{"formula": "β-Si₃N₄(0001) surface terminated with 6.0 NH₂ and 6.0 NH per nm²", "case": "band of the rock of CH3 bonded to N (the highest in wavenumber of 3 such; 2 modes per cell) at the reacting site after the step N-H* + HfCp(NMe2)3 → N-Hf(C5H5)(NMe2)2* + HNMe2, 1.5 nm² cell", "xc": "GGA-PBEsol", "remark": "not checked against measurements; the product may have lower forms", "IR band intensity per simulation cell (electric field along the surface normal) [km/mol]": 2.5}
{"formula": "am-HfO₂ with a surface F concentration of 6.7 at./nm²", "case": "F atom (bonded to H, and to Hf of the surface; donating an H bond to F) of intact adsorbed HF, coverage 0.84 per nm²", "xc": "r2SCAN ΔSCF on r2SCAN+rVV10 geometries", "remark": "not checked against measurements; one small patch, and a learned potential made the glass; the surface is metastable, as it has a lower form; at best metastable, as a reacted form is lower; a bond of the surface opens", "F 1s binding energy shift relative to F bonded to H in gas-phase HF [eV]": -1.40, "F 1s BE shift, initial-state part (reference: F bonded to H in gas-phase HF) [eV]": 1.24, "final-state term of ΔBE(F 1s) vs. gas-phase HF (reference F bonded to H) [eV]": -2.64}
{"formula": "diamond-cubic Ge", "sg": "Fd-3m", "case": "Cr on Ge's site, at the measured lattice, charge 0, spin 1, about Td symmetry, nucleus: Ge with 4 Ge at 2.45 Å, 7.97 Å from the atom with the most spin, mean of 12 alike", "xc": "r2SCAN on HSE06 geometries", "remark": "may be spin-contaminated", "N↑ − N↓ in the atom's Voronoi cell [electrons]": -0.009}
{"formula": "Nb₂O₅ (amorphous)", "case": "reaction Nb-O + CH3OH → Nb-OCH3 + H-O of one molecule with one Nb-O bond, at one 2.15 Å bond picked as typical, with the attacked Nb bonded to 6 O, and the leaving O to 3 Nb at angles of 118° and 131° to the bond", "xc": "r2SCAN+rVV10", "remark": "not checked against measurements; a learned potential made the glass; other bonds change too; the search is unsure in glasses with a metal", "initial-state energy (molecule next to the bond) referenced to the free gas and the bare glass [eV]": 0.25}
{"formula": "As₂Se₃ (amorphous)", "case": "reaction As-As + HF → As-F + H-As of one molecule with one As-As bond, at one 2.46 Å bond picked as typical, with the attacked As bonded to 2 Se and 1 As, and the leaving As to 2 Se and 1 As at angles of 88° and 105° to the bond, in the product", "xc": "r2SCAN+rVV10", "remark": "a learned potential made the glass", "interatomic distance between the attacked and leaving arsenic atoms [Å]": 3.86, "distance from the molecule-derived F to the attacked As site [Å]": 1.82, "distance between the F of the molecule and the transferred H [Å]": 4.36, "interatomic distance between the departing As and the migrating H [Å]": 1.53}
{"formula": "Ho-doped polar orthorhombic ZrO₂ (Pca2₁) with Ho on 6.25% of cation sites and charge-compensating vacancies on 1.56% of O sites", "case": "stress-free, one quasi-random Zr30Ho2O63 cell, uniform polarization reversal with the polar and spacer layers swapping roles", "xc": "HSE06 on r2SCAN+rVV10 geometries", "remark": "not checked against measurements", "ferroelectric switching energy barrier [meV per formula unit]": 32.4}
{"formula": "amorphous oxide with a metal composition of In:Ga:Zn = 3:2:1", "case": "O atom (bonded to 2 In and 1 Ga; 3.94 Å from the defect) at interstitial H (charge -1; as a hydroxyl; nearest metals Ga at 2.3 Å, Ga at 2.5 Å, In at 2.6 Å, In at 3.1 Å and In at 3.2 Å)", "xc": "r²SCAN", "remark": "not checked against measurements; a learned potential made the glass; metals trap two of the electrons, and in HSE06 such forms are almost never as stable as charge +1; includes a lasting rearrangement of the glass; without the cell's charged background, about 0.2 eV higher per unit of positive charge; with the core hole its sign may differ", "ΔEB(O 1s, initial state) with respect to the pristine-film O average [eV]": -0.04, "initial-state contribution to the O 1s binding energy shift, referenced to the same atom with no defect present [eV]": 0.01}
{"formula": "single O vacancy near where noncrystalline Al₂O₃ meets the (112̄0) face of ZnO", "case": "0.5 Å into the ZnO from interface 1, at a site bonded to 1 Al + 3 Zn", "xc": "TASK", "remark": "one site in one model; the same calculation in HSE06 missed its lab check", "Fermi level position above the ZnO VBM where the stable charge state changes between +2 and 0 [eV]": 1.19}
{"formula": "diffusion of the interstitial N along the (112)[1-10] symmetric tilt grain boundary in θ-CuAl2", "xc": "r²SCAN", "remark": "not checked against measurements; some host atoms leave their sites in the lowest form", "energy change on moving the defect from bulk CuAl₂ to the boundary (negative if energetically favourable) [eV]": -0.07}
{"formula": "ordered AlSb₀.₅As₀.₅", "sg": "#115", "case": "W at an interstitial site (Wᵢ), an ordered alloy", "xc": "r2SCAN+rVV10 with HSE06 band edges", "remark": "a lower state may be missing; a further charge may be stable", "lower end of the stable charge-state range [e]": 0.00}
{"formula": "wurtzite AlN", "sg": "#186", "case": "B–vacancy complex (B_{Al}–V_{N}), charge 0, Cs symmetry", "xc": "RPBE at r2SCAN's lattice", "mean B–N distance (defect B to 3 N neighbours) [Å]": 1.610}
{"formula": "single Mn atom adsorbed at an A-type, square-microfaceted step of Hf(0001)", "xc": "r2SCAN+rVV10", "remark": "functionals disagree on its spin; the slab's magnetism may be an artefact", "adatom energy at the step bottom relative to the terrace [eV]": -0.669}
{"formula": "non-crystalline Ga-Zn oxide of metal composition Ga:Zn = 5:1", "case": "metal atom (of those within 4 Å) whose 1s level changes most at an O vacancy (charge +2)", "xc": "HSE06 ΔSCF on r2SCAN geometries", "remark": "not checked against measurements; a learned potential made the glass; some sites include a lasting rearrangement of the glass", "1σ spread of the Ga 2p core-level binding-energy shift over 28 sites where that atom is Ga [eV]": 0.34}
{"formula": "reaction Rh(CH2CHCH2)(CO)2* → Rh(CH2CHCH2)(CO)* + CO* on Si-terminated MnP-type RhSi(011) (axes b < a < c) precovered with 7.6 CH3 per nm²", "case": "1.58 nm² cell", "xc": "rev-vdW-DF2", "remark": "this method missed its lab check on clean surfaces' barriers; the layer rearranges into a higher form than its reference, and a lower one may exist; the barrier may be far too high, as the path may not begin at the reactant's lowest pose; the search may have missed a lower arrangement of the layer", "reaction barrier measured from the adsorbed reactant [eV]": 0.82}
{"formula": "4H-SiC (space group P6₃mc) with 0.781% of the Si atoms replaced by N (3.8×10²⁰ cm⁻³)", "case": "periodic array of neutral dopants, site beside 4 C (quasi-cubic), at the undoped r2SCAN lattice, lowest competing form, moved to the site beside 4 C (hexagonal), site symmetry m", "xc": "r²SCAN", "remark": "not checked against measurements", "energy relative to the preferred form with site symmetry m [eV]": 0.01, "mean radius R1 of the first coordination shell of N [Å]": 1.806, "smallest first-neighbour distance around nitrogen [Å]": 1.594, "maximum nearest-neighbor (NN) distance d_max of N [Å]": 2.439, "shift of N away from its nominal lattice site [Å]": 0.34, "magnetic moment per dopant atom [Bohr magnetons]": 1}
{"formula": "heavily Be-doped InAlP₂ (P-4m2) with 3.12% substitution on the Al sublattice (3.4×10²⁰ cm⁻³)", "case": "ordered alloy, periodic array of neutral dopants, at the undoped r2SCAN lattice, no spin-orbit coupling", "xc": "r²SCAN", "remark": "not checked against measurements", "band velocity at the Fermi surface normalized to the undoped band's (corrected for the dopant array's band folding)": 1, "unfolded spectral weight at the Fermi level [%]": 94, "relative Be weight in the band's Fermi-surface states [%]": 0.4, "wavefunction weight of the undoped band on the replaced atom at kF [%]": 0.2}